First-principles data

formula  symmetry  case  theory  remark  result
cubic InP  No. 216  substitutional Ru impurity at the In site (Ru_In), charge +1, no free-carrier scattering, 1e20 defects/cm³  PBEsol (partly with r2SCAN force constants) + T-matrix and Boltzmann transport  the same calculation in r2SCAN missed its lab check on dopants that give free carriers; from a small supercell, whose images affect the defect strongly  lattice thermal conductivity κ_L at 300 K in the mass-only approximation for defect scattering 48.5 W m-1 K-1
corundum (Al2O3)  -  substitutional F impurity at the O site (F_O), charge -1, F relaxed off the site, like an interstitial beside a vacancy, no free-carrier scattering, 1e20 defects/cm³, averaged over directions  HSE06 (partly with r2SCAN force constants) + T-matrix and Boltzmann transport  the same calculation in r2SCAN missed its lab check on dopants that give free carriers; the defect's scattering is probably a little low  k_L (T = 300 K, boundary scattering length 20 nm) 10.3 W m-1 K-1; k_L (T = 300 K, boundary scattering length 100 nm) 15.2 W m-1 K-1; k_L (T = 300 K, boundary scattering length 1000 nm) 20.8 W m-1 K-1
c-Si  -  interstitial Na atom (Na_i), charge +1, no free-carrier scattering, 1e20 defects/cm³  r2SCAN + T-matrix and Boltzmann transport  this method missed its lab check on dopants that give free carriers  k_L (T = 300 K, boundary scattering length 20 nm) 13.6 W m-1 K-1; k_L (T = 300 K, boundary scattering length 100 nm) 28.6 W m-1 K-1; k_L (T = 300 K, boundary scattering length 1000 nm) 55.6 W m-1 K-1
cubic BN  -  interstitial P atom (P_i), charge +1, no free-carrier scattering, 1e20 defects/cm³  PBEsol (partly with r2SCAN force constants) + T-matrix and Boltzmann transport  the same calculation in r2SCAN missed its lab check on dopants that give free carriers; the defect's scattering is probably a little low  k_L (T = 300 K, boundary scattering length 20 nm) 49.7 W m-1 K-1; k_L (T = 300 K, boundary scattering length 100 nm) 102 W m-1 K-1; k_L (T = 300 K, boundary scattering length 1000 nm) 152 W m-1 K-1
cubic diamond (C)  -  interstitial B atom (B_i), charge -1, no free-carrier scattering  HSE06 (partly with r2SCAN force constants) + T-matrix and Boltzmann transport  the same calculation in r2SCAN missed its lab check on dopants that give free carriers; from a small supercell, whose images affect the defect strongly  lattice contribution to the thermal conductivity at 300 K with 1 × 10¹⁷ defects per cm³ 2600 W m-1 K-1; lattice thermal conductivity κ_L (300 K, 1e18 defects/cm³) 2490 W m-1 K-1; lattice thermal conductivity at 300 K for a defect concentration of 1 × 10¹⁹ cm⁻³ 1880 W m-1 K-1; lattice thermal conductivity κ_L (300 K, 1e20 defects/cm³) 907 W m-1 K-1; κ_ph (T = 300 K, n_def = 1 × 10²¹ cm⁻³) 371 W m-1 K-1
3C-SiC  F-43m  W on C's site, charge +4, W relaxed off the site, like an interstitial beside a vacancy, no free-carrier scattering, 1e20 defects/cm³  HSE06 (partly with r2SCAN force constants) + T-matrix and Boltzmann transport  the same calculation in r2SCAN missed its lab check on dopants that give free carriers; the defect's scattering is probably a little low; may not be converged in the phonon mesh  lattice thermal conductivity at 300 K with defect scattering from force-constant changes only 154 W m-1 K-1
diamond-cubic Ge  -  -  PBEsol (partly with r2SCAN force constants) + Boltzmann transport (3- and 4-phonon and isotope scattering)  the host's gap nearly or wholly closes in this functional; only informally compared with measurements  k_L (T = 300 K, boundary scattering length 20 nm) 7.28 W m-1 K-1; k_L (T = 300 K, boundary scattering length 100 nm) 16.0 W m-1 K-1; k_L (T = 300 K, boundary scattering length 1000 nm) 30.2 W m-1 K-1
zincblende GaAs  No. 216  interstitial Al atom (Al_i), charge +1, no free-carrier scattering, 1e20 defects/cm³  HSE06 (partly with r2SCAN force constants) + T-matrix and Boltzmann transport  the same calculation in r2SCAN missed its lab check on dopants that give free carriers; the defect's scattering is probably a little low  phonon thermal conductivity at 300 K including only the defect's force-constant perturbation and not its mass 24.5 W m-1 K-1
zinc-blende AlAs  F-43m  Cu on Al's site, charge -2, no free-carrier scattering, 1e20 defects/cm³  PBEsol (partly with r2SCAN force constants) + T-matrix and Boltzmann transport  the same calculation in r2SCAN missed its lab check on dopants that give free carriers; the defect's scattering is probably a little low  k_L (T = 300 K, boundary scattering length 20 nm) 6.14 W m-1 K-1; k_L (T = 300 K, boundary scattering length 100 nm) 12.7 W m-1 K-1; k_L (T = 300 K, boundary scattering length 1000 nm) 24.0 W m-1 K-1
cubic AlSb  -  substitutional Ga impurity at the Al site (Ga_Al), neutral, 1e20 defects/cm³  HSE06 (partly with r2SCAN force constants) + T-matrix and Boltzmann transport  the same calculation in r2SCAN missed its lab check  k_L (T = 300 K, boundary scattering length 20 nm) 6.05 W m-1 K-1; k_L (T = 300 K, boundary scattering length 100 nm) 15.6 W m-1 K-1; k_L (T = 300 K, boundary scattering length 1000 nm) 33.2 W m-1 K-1
c-BAs  -  substitutional Ti impurity at the B site (Ti_B), neutral, 1 unpaired electron, Ti relaxed off the site, like an interstitial beside a vacancy, 1e20 defects/cm³  r2SCAN + T-matrix and Boltzmann transport  this method missed its lab check; leaves out scattering by the defect's spin or reorientation; rough, as its electronic state depends on the k-points  k_L (T = 300 K, boundary scattering length 20 nm) 13.2 W m-1 K-1; k_L (T = 300 K, boundary scattering length 100 nm) 24.1 W m-1 K-1; k_L (T = 300 K, boundary scattering length 1000 nm) 35.7 W m-1 K-1
wurtzite GaN  -  substitutional Fe impurity at the Ga site (Fe_Ga), neutral, 5 unpaired electrons, 1e20 defects/cm³, averaged over directions  PBEsol (partly with r2SCAN force constants) + T-matrix and Boltzmann transport  the same calculation in r2SCAN missed its lab check; leaves out scattering by the defect's spin or reorientation  k_L (T = 300 K, boundary scattering length 20 nm) 19.8 W m-1 K-1; k_L (T = 300 K, boundary scattering length 100 nm) 53.9 W m-1 K-1; k_L (T = 300 K, boundary scattering length 1000 nm) 122 W m-1 K-1
zincblende Ge0.5Si0.5  No. 216  substitutional Sb impurity at the Ge site (Sb_Ge), ordered model, charge +1, no free-carrier scattering, 1e20 defects/cm³  PBEsol (partly with r2SCAN force constants) + T-matrix and Boltzmann transport  the same calculation in r2SCAN missed its lab check on dopants that give free carriers; the real, disordered material conducts heat much less well  lattice thermal conductivity κ_L at 300 K in the mass-only approximation for defect scattering 71.8 W m-1 K-1; lattice thermal conductivity at 300 K with defect scattering from force-constant changes only 102 W m-1 K-1
wurtzite BeO  No. 186  substitutional H impurity at the O site (H_O), charge +1, no free-carrier scattering, 1e20 defects/cm³, averaged over directions  PBEsol (partly with r2SCAN force constants) + T-matrix and Boltzmann transport  the same calculation in r2SCAN missed its lab check on dopants that give free carriers  lattice thermal conductivity κ_L at 300 K in the mass-only approximation for defect scattering 296 W m-1 K-1
β-Si3N4  No. 176  substitutional P impurity at the Si site (P_Si), charge -1, P relaxed off the site, like an interstitial beside a vacancy, no free-carrier scattering, 1e20 defects/cm³, averaged over directions  PBEsol (partly with r2SCAN force constants) + T-matrix and Boltzmann transport  the same calculation in r2SCAN missed its lab check on dopants that give free carriers; the defect's scattering is probably a little low; this method makes the pure crystal's conductivity far too high  k_L (T = 300 K, boundary scattering length 20 nm) 16.9 W m-1 K-1; k_L (T = 300 K, boundary scattering length 100 nm) 33.7 W m-1 K-1; k_L (T = 300 K, boundary scattering length 1000 nm) 62.8 W m-1 K-1
wurtzite ZnO  P63mc  S on O's site, neutral, 1e20 defects/cm³  HSE06 (partly with r2SCAN force constants) + T-matrix and Boltzmann transport  the same calculation in r2SCAN missed its lab check  phonon thermal conductivity normal to the c-axis at 300 K 43.7 W m-1 K-1; c-axis lattice thermal conductivity κ_L at 300 K 45.3 W m-1 K-1
cubic InAs  No. 216  substitutional C impurity at the In site (C_In), charge +1, no free-carrier scattering  HSE06 (partly with r2SCAN force constants) + T-matrix and Boltzmann transport  the same calculation in r2SCAN missed its lab check on dopants that give free carriers; the defect's scattering is probably a little low; from a small supercell, whose images affect the defect strongly  lattice contribution to the thermal conductivity at 300 K with 1 × 10¹⁷ defects per cm³ 27.2 W m-1 K-1; lattice thermal conductivity κ_L (300 K, 1e18 defects/cm³) 27.0 W m-1 K-1; lattice thermal conductivity at 300 K for a defect concentration of 1 × 10¹⁹ cm⁻³ 24.9 W m-1 K-1; lattice thermal conductivity κ_L (300 K, 1e20 defects/cm³) 16.6 W m-1 K-1; κ_ph (T = 300 K, n_def = 1 × 10²¹ cm⁻³) 7.30 W m-1 K-1
monoclinic HfO2  P21/c  C on Hf's site, charge -4, C relaxed off the site, like an interstitial beside a vacancy, no free-carrier scattering, averaged over directions  r2SCAN + T-matrix and Boltzmann transport  this method missed its lab check on dopants that give free carriers; the defect's scattering is probably a little low; the host's anharmonic force constants fit less well than usual  lattice contribution to the thermal conductivity at 300 K with 1 × 10¹⁷ defects per cm³ 13.0 W m-1 K-1; lattice thermal conductivity κ_L (300 K, 1e18 defects/cm³) 12.9 W m-1 K-1; lattice thermal conductivity at 300 K for a defect concentration of 1 × 10¹⁹ cm⁻³ 12.2 W m-1 K-1; lattice thermal conductivity κ_L (300 K, 1e20 defects/cm³) 8.47 W m-1 K-1; κ_ph (T = 300 K, n_def = 1 × 10²¹ cm⁻³) 3.65 W m-1 K-1
cubic BP  -  substitutional Cr impurity at the B site (Cr_B), charge +1, 2 unpaired electrons, no free-carrier scattering, 1e20 defects/cm³  HSE06 (partly with r2SCAN force constants) + T-matrix and Boltzmann transport  the same calculation in r2SCAN missed its lab check on dopants that give free carriers; leaves out scattering by the defect's spin or reorientation; from a small supercell, whose images affect the defect strongly  lattice thermal conductivity κ_L at 300 K in the mass-only approximation for defect scattering 233 W m-1 K-1; lattice thermal conductivity at 300 K with defect scattering from force-constant changes only 185 W m-1 K-1
zincblende ZnSe  -  -  PBEsol (partly with r2SCAN force constants) + Boltzmann transport (3- and 4-phonon and isotope scattering)  only informally compared with measurements  k_L (T = 300 K, boundary scattering length 20 nm) 3.86 W m-1 K-1; k_L (T = 300 K, boundary scattering length 100 nm) 7.81 W m-1 K-1; k_L (T = 300 K, boundary scattering length 1000 nm) 13.8 W m-1 K-1
zinc-blende GaP  F-43m  -  r2SCAN + Boltzmann transport (3- and 4-phonon and isotope scattering)  only informally compared with measurements  k_L (T = 300 K, boundary scattering length 20 nm) 8.02 W m-1 K-1; k_L (T = 300 K, boundary scattering length 100 nm) 22.2 W m-1 K-1; k_L (T = 300 K, boundary scattering length 1000 nm) 58.7 W m-1 K-1
zinc-blende AlP  F-43m  B on Al's site, neutral, 1e20 defects/cm³  HSE06 (partly with r2SCAN force constants) + T-matrix and Boltzmann transport  the same calculation in r2SCAN missed its lab check  k_L (T = 300 K, boundary scattering length 20 nm) 11.4 W m-1 K-1; k_L (T = 300 K, boundary scattering length 100 nm) 24.2 W m-1 K-1; k_L (T = 300 K, boundary scattering length 1000 nm) 46.2 W m-1 K-1
wurtzite AlN  -  interstitial C atom (C_i), charge +2, no free-carrier scattering, averaged over directions  r2SCAN + T-matrix and Boltzmann transport  this method missed its lab check on dopants that give free carriers; the defect's scattering is probably a little low  lattice contribution to the thermal conductivity at 300 K with 1 × 10¹⁷ defects per cm³ 343 W m-1 K-1; lattice thermal conductivity κ_L (300 K, 1e18 defects/cm³) 328 W m-1 K-1; lattice thermal conductivity at 300 K for a defect concentration of 1 × 10¹⁹ cm⁻³ 251 W m-1 K-1; lattice thermal conductivity κ_L (300 K, 1e20 defects/cm³) 113 W m-1 K-1; κ_ph (T = 300 K, n_def = 1 × 10²¹ cm⁻³) 34.8 W m-1 K-1
GaInZnO4  No. 160  substitutional Hf impurity at the In site (Hf_In), ordered model, charge +1, no free-carrier scattering, averaged over directions  HSE06 (partly with r2SCAN force constants) + T-matrix and Boltzmann transport  the same calculation in r2SCAN missed its lab check on dopants that give free carriers; the defect's scattering is probably a little low; the real, disordered material conducts heat much less well  lattice contribution to the thermal conductivity at 300 K with 1 × 10¹⁷ defects per cm³ 25.4 W m-1 K-1; lattice thermal conductivity κ_L (300 K, 1e18 defects/cm³) 25.4 W m-1 K-1; lattice thermal conductivity at 300 K for a defect concentration of 1 × 10¹⁹ cm⁻³ 25.0 W m-1 K-1; lattice thermal conductivity κ_L (300 K, 1e20 defects/cm³) 22.8 W m-1 K-1; κ_ph (T = 300 K, n_def = 1 × 10²¹ cm⁻³) 15.7 W m-1 K-1